Computed values

wurtzite AlN (P63mc), Na on Al's site, charge +1, spin 3/2, about C3v symmetry, nucleus: Al with 4 N at 1.86 to 1.90 Å, 3.22 Å from the atom with the most spin, mean of 3 alike
functional: HSE
quadrupole coupling eQVzz/h of ²⁷Al: -2.88 MHz
field-gradient asymmetry η: 0.38
net spin on the atom (in its Voronoi cell): -0.003 electrons
net s spin on the atom (in its PAW sphere): -0.001 electrons
net p spin on the atom (in its PAW sphere): -0.002 electrons
net d spin on the atom (in its PAW sphere): 0.001 electrons

IrO2 (P42/mnm), Li migration by the interstitial mechanism
functional: r²SCAN
Bader charge of Li (in the lowest state): 0.86 e
magnetic moment of Li (in the lowest state): 0 μB
relaxation volume (in the lowest state): 5.1 Å³
shortest Li-O distance (in the lowest state): 1.84 Å